harmonic transition-state theory on r2SCAN+rVV10//rev-vdW-DF2 predicts that Cl transfer to the surface (CoCl2* → CoCl* + Cl*) on the Si-terminated CoSi2(111) slab with a preadsorbed H layer of 10.8 atoms nm⁻² (slab area 1.12 × 10⁻¹⁴ cm² per cell) (remark: the same calculation in rev-vdW-DF2 missed its lab check on clean surfaces' barriers) has a log₁₀ of the forward rate constant kf (s⁻¹) at 200 °C of 2.1, a log₁₀ of the forward rate constant kf (s⁻¹) at 300 °C of 4.0, a log₁₀ of the forward rate constant kf (s⁻¹) at 400 °C of 5.3, a lg(k_rev/s⁻¹) at 300 °C, site-normalised, unit coverages of 1.1 and a log10 of the reactive sticking probability at 300 °C, assuming no blocking by the layer of 0.0. r2SCAN+rVV10 on rev-vdW-DF2 geometries gives an ordered monolayer of the amine C6H7N (R-NH2 → RNH2*, R = phenyl) on pristine Re(0001) (remark: this kind of calculation missed its lab check; at one density or more, not every molecule is bonded to the surface; at one density or more, a ring has leant over, and binds through its carbons) a surface coverage that minimizes the energy per molecule (out of 3.81, 4.36 and 5.08) of 3.81 molecules/nm². r2SCAN+rVV10 predicts that O3 on fluorinated α-Al2O3(0001) with 5.1 nm⁻² terminal F and 5.1 nm⁻² bridging F (molecular adsorbate, areal density 0.73 nm⁻²) has a minimum O-Al distance between adsorbate O and surface Al of 2.05 angstrom and a largest change in O-O bond length on adsorption of 0.047 angstrom. DFT (PBEsol) predicts that a single Zn atom adsorbed on Au(100) (remark: the same calculation in r2SCAN+rVV10 missed its lab check on barriers) has an activation energy for adatom hopping along the easiest direction of 0.674 eV and an E_exch, barrier for swapping with a top-layer atom of 0.332 eV. HSE06 ΔSCF on r2SCAN+rVV10 geometries gives a surface Zr atom (bonded to 6 O, and to O of the adsorbate; 1.2 Å below the adsorbate-free surface's top heavy atom) beside adsorbed atomic O on hydroxylated monoclinic ZrO2(-111), with 4.5 bridging OH per nm² (coverage 0.75 per nm²) (remark: its lab check passed, but had no case like this; a bond of the surface opens; less sure for a transition metal in a compound) a Zr 3d5/2 core-level shift with respect to the substrate line of 0.54 eV. DD-PBE0 on HSE06 geometries predicts that iridium replacing gallium in ZB GaAs (charge +1, spin 1/2, about C3v symmetry, nucleus: As with 1 Ir at 2.40 Å and 3 Ga at 2.48 Å, 2.4 Å from the atom with the most spin) (remark: sensitive to the k-mesh; rough, as it's sensitive to the k-mesh; the isotropic part lacks core polarization) has a ⁷⁵As isotropic hyperfine coupling constant a_iso of 157 MHz and a ⁷⁵As anisotropic HFCC (A∥ − A_iso)/2 of 45.1 MHz. hybrid DFT (HSE06) gives N_O near the a-Al2O3/a-In3GaZn2O8 interface (2.4 Å into the a-In3GaZn2O8 from interface 1) (remark: one site in one model; the glass itself may hold the carrier; this method missed its lab check) a (0/-1) charge transition level above the a-In3GaZn2O8 VBM of 2.14 eV. r2SCAN on r2SCAN+rVV10 geometries gives a C atom (in C4H11O3Si; bonded to 2 H, O and C; one of 2 alike) of the adsorbed product of the step O-Si(OEt)3* + H2O → O-Si(OH)(OEt)2* + EtOH (earlier: Si(OEt)4 binds at O-H and loses OEt as EtOH) on HfO2(-111) (monoclinic, hydroxylated, 2.3 terminal OH nm⁻² + 2.3 bridging OH nm⁻²) (at a coverage of 0.76/nm²) (remark: the product may have lower forms) a Bader atomic charge q(C) in the electronic ground state of 0.46 e, a final-state partial charge on C from Bader analysis, including the charge of the core hole of -0.58 e, a Bader electrons gained by the adsorbate upon core-hole creation (overestimates the charge transfer) of 0.15 and a range (max − min) of C 1s shifts over like atoms in the initial-state approximation of 0.27 eV. hybrid DFT (HSE06) predicts that the iron-germanium pair (Fe_Ga–Ge_Ga) in wurtzite GaN (charge 0, spin 2, about C1 symmetry, nucleus: Fe with 4 N at 2.02 to 2.10 Å, part of the defect and with the most spin) (remark: transition-metal guests' couplings missed their lab check; the orbital term is left out, and may be large) has an isotropic ⁵⁷Fe hyperfine coupling constant A_iso of -14.1 MHz and an anisotropic ⁵⁷Fe hyperfine coupling constant b (A∥ = a + 2b) of 5.66 MHz. DFT (r2SCAN) gives an O atom (bonded to 2 Ga and 2 Zn; 3.11 Å from the defect) at interstitial H (charge -1; as H on metal; nearest metals Zn at 1.6 Å, Ga at 2.2 Å, Ga at 2.6 Å, Ga at 3.0 Å and Zn at 3.1 Å) in amorphous indium gallium zinc oxide with an atomic ratio of In:Ga:Zn = 1:1:4 (remark: such values missed their lab check; a learned potential made the glass; usually not the lowest form at this charge; includes a lasting rearrangement of the glass) a NQCC C_Q for ¹⁷O of -4.96 MHz and an asymmetry parameter of the nuclear quadrupole interaction of 0.55. DFT (r2SCAN) predicts that an O atom (bonded to 2 In and 1 Ga; 2.72 Å from the defect) at an O vacancy holding one H (charge +1; as H on metal; the missing O was bonded to 2 In and 2 Ga; nearest metals In at 1.9 Å, Ga at 2.0 Å, In at 2.1 Å, Ga at 2.9 Å and Ga at 3.6 Å) in amorphous indium gallium oxide with an atomic In:Ga ratio of 2:1 (remark: not checked against measurements; a learned potential made the glass; includes a lasting rearrangement of the glass; without the cell's charged background, about 0.2 eV higher per unit of positive charge; with the core hole its sign may differ) has an initial-state O 1s core-level binding energy shift relative to the O average in the defect-free film of -0.30 eV and an initial-state O 1s core-level shift (CLS) from the same atom's binding energy in the pristine structure of -0.10 eV. DFT (PBEsol) gives the band of the bend of OH bonded to Si (the higher in wavenumber of 2 such; one mode per cell) at the reacting site after the step O-H* + Hf(MeCp)2Me(OMe) → O-Hf(MeCp)Me(OMe)* + MeCpH on α-cristobalite SiO2(101) surface with 4.9 single silanol groups per nm² (computational cell 1.6 nm² in area) (remark: not checked against measurements; the product may have lower forms) an IR band intensity per simulation cell (electric field along the surface normal) of 7.6 km/mol. PW6B95-D3(BJ)//ωB97X-D3(BJ) predicts that the gas-phase abstraction Si(CH3)3(N(CH3)2) + O → Si(CH2)(CH3)2(N(CH3)2) + OH has an enthalpy of reaction at 298 K of -6.0 kJ mol⁻¹. rev-vdW-DF2 gives Ru(C2H5)Cl3 adsorbed on Al/Ru-terminated RuAl(110) an adsorbate C–H bond length of 1.23 angstrom, a length of the C–C bond in the adsorbed state of 1.52 angstrom and a d_max(Ru-Cl) within the adsorbate of 2.48 angstrom. transition-state theory with Eckart tunneling on ωB97M-V//ωB97X-D3(BJ) gives the gas-phase ligand-exchange reaction MoF5 + SiH2I2 → MoF4I + SiH2FI (remark: not checked against measurements) a decadic logarithm of the fraction of reactive collisions in the infinite-pressure limit at 100 °C of -7.9, a decadic logarithm of the fraction of reactive collisions in the infinite-pressure limit at 200 °C of -7.5, a decadic logarithm of the fraction of reactive collisions in the infinite-pressure limit at 300 °C of -7.2 and a decadic logarithm of the fraction of reactive collisions in the infinite-pressure limit at 400 °C of -7.0. r2SCAN on HSE06 geometries gives interstitial H in ZrSiO4 (I41/amd) (charge 0, spin 1/2, about C1 symmetry, nucleus: O with 1 Si at 1.61 Å and 2 Zr at 2.16 to 2.19 Å, 2.16 Å from the atom with the most spin) (remark: this charge is never the stable one; in a test radical the isotropic part was over 25% off the all-electron value) a ¹⁷O isotropic hyperfine coupling constant of 1.38 MHz and an anisotropic ¹⁷O hyperfine coupling constant b (A∥ = a + 2b) of -1.63 MHz.